Calculated properties

Ag(111) coating on MoO2(100) (tugarinovite structure); r²SCAN+rVV10; work of separation 1.02 J/m²; work of adhesion (at most twice the metal's surface energy) 1.02 J/m²; contact angle 100 degrees; spacing 2.11 Å
PtTe2/HfSSe vdW heterojunction; r²SCAN+rVV10 (remark: unreliable, as it has next to no gap); binding energy 14.45 meV/Å²; spacing 3.584 Å; interface dipole -0.263 eV
F-43m AlAs(100)/R-3m Ba2NF(10-14) stack; r²SCAN+rVV10; work of separation 1.64 J/m²; shortest distance across 1.89 Å; interface dipole 3.64 eV
Pd(111) coating on AlN(10−10) (wurtzite structure); r²SCAN+rVV10; spacing 2.14 Å
interface of Al0.25Ga0.75P0.3125Sb0.6875 with InP on InP(001); HSE06 + spin-orbit coupling; hole barrier from the first layer into the second 0.836 eV; theoretical second layer's gap 1.384 eV
VB2 on top of AlN(0001); r²SCAN with HSE06 band edges (remark: this method failed its lab check); electron barrier 2.85 eV; hole barrier 2.76 eV
a-P0.6Ga0.4O2.1/4H-SiC interface; r²SCAN with hybrid band edges (remark: a learned potential made the glass; this method failed a lab check: barrier for electrons); electron barrier 2.474 eV
TiN(001) on BeO(10−10) (wurtzite structure); r²SCAN+rVV10 (remark: this method failed a lab check: a work of adhesion's change between two substrates); work of separation 0.74 J/m²; work of adhesion (at most twice the metal's surface energy) 0.74 J/m²; contact angle 126 degrees
CoSi2 on top of H-terminated diamond(100); r²SCAN; interface energy 2.12 J/m²
interface of AlGaN (Al content 25%) with InGaN (In content 18.75%) on GaN(0001); HSE06 + spin-orbit coupling; electron barrier from the first layer into the second -0.814 eV; theoretical first layer's gap 3.683 eV; theoretical second layer's gap 2.385 eV
Au2Ga on diamond(001); r²SCAN with HSE06 band edges (remark: this method failed its lab check); electron barrier 4.52 eV; hole barrier 0.78 eV
Pmmn Ag3Sn(001)/P-42_1m BaTe3(101) stack; r²SCAN+rVV10 (remark: this method failed a lab check: work of separation); work of separation 0.80 J/m²
P4/mmm MnPt(110)/Fm-3m MnSe(100) contact; r²SCAN+rVV10 with HSE06 band edges (remark: this method failed a lab check: a barrier's change between two metals on one substrate); electron barrier 1.41 eV; hole barrier 0.78 eV
Amm2 BaTiO3(100)/R-3m TlBiTe2(10-14) stack; r²SCAN+rVV10; work of separation 0.57 J/m²; shortest distance across 2.57 Å; interface dipole -0.14 eV
ScRh on top of 3C-SiC(110); r²SCAN; interface energy 1.38 J/m²
Pmc2_1 AlGaN2(010)/Fm-3m TaC(100) stack; r²SCAN+rVV10 (remark: carriers leaked into the film; this method missed its lab check); static permittivity of the film along the normal 8.77